Computed values

[r²SCAN+rVV10] PaGaRbCl₆ (P-31c, No. 163): absolute local spin moment on Pa including SOC = 0.86 μ_B, net spin moment with SOC = 0.93 μB per formula unit
[r2SCAN] AuMn₂Se₄ (C2/m, No. 12): absolute local spin moment on Mn including SOC = 3.62 μ_B, absolute local spin moment on Se including SOC = 0.12 μ_B, net spin moment with SOC = 7.01 μB per formula unit
[r2SCAN] MoNpLi₂O₆ (R3, No. 146): absolute local spin moment on Np including SOC = 2.32 μ_B
[r²SCAN+U] NiPt2O6 (P-31m): absolute local spin moment on Ni including SOC = 1.73 μ_B, absolute local spin moment on Pt including SOC = 0.23 μ_B, absolute local spin moment on O including SOC = 0.23 μ_B, net spin moment with SOC = 3.82 μB per formula unit